DFT results

- bare TiN(100), MoCl5 adsorbed on a full inhibitor layer of ethanethiol (bound by EtSH → C2H5S* + ½ H2; 5.0 per nm²), 1.78 nm² cell, gas at 10 Pa: transition-state theory on rev-vdW-DF2//r2SCAN+rVV10 (remark: not checked against measurements; its electronic state is in doubt; the adsorbed precursor is ionized, so this holds only at about one per cell; with estimated vibrations) log10(equilibrium coverage) of the molecularly adsorbed species at 400 °C, as a fraction of sites and with reactions neglected -8.1
- amorphous SiO<sub>2</sub> with 4.1 OH/nm², HfCl4 adsorbed on a full inhibitor layer of (dimethylamino)dimethyl(octyl)silane (bound by SiMe2(nOct)(NMe2) + H* → SiC10H23* + C2H7N; 2.8 per nm²), 1.45 nm² supercell, gas pressure 10 Pa: transition-state theory on ωB97M-V//r2SCAN+rVV10 (remark: not checked against measurements; one patch of a glass that a learned potential made; the slab has a lower form; with estimated vibrations) log10(equilibrium coverage) of the molecularly adsorbed species at 250 °C, as a fraction of sites and with reactions neglected -6.3
- a-Si<sub>3</sub>N<sub>4</sub> with 4.3 NH<sub>2</sub>/nm² and 4.3 NH/nm², tricarbonyl(trimethylenemethane)ruthenium adsorbed on a full inhibitor layer of 1,2-ethanedithiol (bound by ethanedithiol + NH2* → C2H5S2* + NH3; 3.4 per nm²), 1.16 nm² supercell, gas pressure 10 Pa: transition-state theory on rev-vdW-DF2//r2SCAN+rVV10 (remark: not checked against measurements; one patch of a glass that a learned potential made; the reference layer relaxed to a lower form; the slab has a lower form; with estimated vibrations) log10(equilibrium coverage) of the molecularly adsorbed species at 250 °C, as a fraction of sites and with reactions neglected -10.0
- a-MoO<sub>3</sub> with 4.1 OH/nm² (Mo native oxide model), H2 adsorbed on a full inhibitor layer of butanethiol (bound by BuSH + OH* → C4H9S* + H2O; 4.1 per nm²), 1.46 nm² supercell, gas pressure 10 Pa: transition-state theory on optB88-vdW//r2SCAN+rVV10 (remark: r2SCAN+rVV10 missed its lab check on layers' densities and losses; one patch of a glass that a learned potential made) log10(equilibrium coverage) of the molecularly adsorbed species at 250 °C, as a fraction of sites and with reactions neglected -7.5
- hydroxylated hexagonal La<sub>2</sub>O<sub>3</sub>(0001) (10.0 OH/nm²), MoO2Cl2 adsorbed on a full inhibitor layer of aniline (bound by aniline + OH* → C6H6N* + H2O; 3.3 per nm²), 1.20 nm² supercell, gas pressure 10 Pa: transition-state theory on r2SCAN+rVV10 (remark: not checked against measurements; the slab has a lower form; the surface has many forms, and lower ones may exist; with estimated vibrations) log10(equilibrium coverage) of the molecularly adsorbed species at 400 °C, as a fraction of sites and with reactions neglected -7.3
- bare W(110), MoCl5 adsorbed on a full inhibitor layer of phenol (bound by phenol → C6H5O* + ½ H2; 2.7 per nm²), less one molecule per cell,, 1.48 nm² cell, gas at 10 Pa: transition-state theory on optB88-vdW//r2SCAN+rVV10 (remark: not checked against measurements; with estimated vibrations) log10(equilibrium coverage) of the molecularly adsorbed species at 400 °C, as a fraction of sites and with reactions neglected 0.0
- amorphous WO3 with 4.1 OH per nm² (a model of tungsten's native oxide), carrying the product of O-H* + Mo(NMe2)4 → O-Mo(NMe2)3* + HNMe2, H2 adsorbed, 1.46 nm² supercell, gas pressure 10 Pa: transition-state theory on rev-vdW-DF2//r2SCAN+rVV10 (remark: not checked against measurements; one patch of a glass that a learned potential made; the precursor's own reaction is doubtful) log10(equilibrium coverage) of the molecularly adsorbed species at 250 °C, as a fraction of sites and with reactions neglected -7.6
- clean Cu(111) surface, HfCl4 adsorbed on a full inhibitor layer of 1,2-ethanedithiol (bound by ethanedithiol → C2H5S2* + ½ H2; 6.1 per nm²), 1.48 nm² supercell, gas pressure 10 Pa: transition-state theory on rev-vdW-DF2//r2SCAN+rVV10 (remark: not checked against measurements; with estimated vibrations) log10(equilibrium coverage) of the molecularly adsorbed species at 250 °C, as a fraction of sites and with reactions neglected -7.1
- bare C54-TiSi2(001), MoO2Cl2 adsorbed on a full inhibitor layer of butylphosphonic acid (bound by BuPO3H2 → PC4H10O3* + H*; 3.8 per nm²), less one molecule per cell,, 1.57 nm² cell, gas at 10 Pa: transition-state theory on rev-vdW-DF2//r2SCAN+rVV10 (remark: not checked against measurements; the slab has a lower form; with estimated vibrations) log10(equilibrium coverage) of the molecularly adsorbed species at 400 °C, as a fraction of sites and with reactions neglected -4.7
- amorphous Al2O3 with 7.2 OH per nm², MoO2Cl2 adsorbed on a full inhibitor layer of (dimethylamino)dimethyl(3,3,3-trifluoropropyl)silane (bound by SiMe2(C2H4CF3)(NMe2) + H* → SiC5H10F3* + C2H7N; 1.8 per nm²), 1.11 nm² cell, gas at 10 Pa: transition-state theory on rev-vdW-DF2//r2SCAN+rVV10 (remark: not checked against measurements; one patch of a glass that a learned potential made; the slab has a lower form; with estimated vibrations) log10(equilibrium coverage) of the molecularly adsorbed species at 400 °C, as a fraction of sites and with reactions neglected -10.6
- clean Ru(0001) surface, H2 adsorbed on a full inhibitor layer of N,N-dimethylaniline (bound by PhNMe2 → C8H10N* + ½ H2; 1.9 per nm²), 1.57 nm² supercell, gas pressure 10 Pa: transition-state theory on optB88-vdW//r2SCAN+rVV10 (remark: r2SCAN+rVV10 missed its lab check on layers' densities and losses) log10(equilibrium coverage) of the molecularly adsorbed species at 250 °C, as a fraction of sites and with reactions neglected -8.5
- Si(100)-(2×1):H with one H per dimer atom, tetraisopropoxohafnium adsorbed, 2.36 nm² supercell, gas pressure 10 Pa: transition-state theory on rev-vdW-DF2//r2SCAN+rVV10 (remark: not checked against measurements) log10(equilibrium coverage) of the molecularly adsorbed species at 250 °C, as a fraction of sites and with reactions neglected -9.2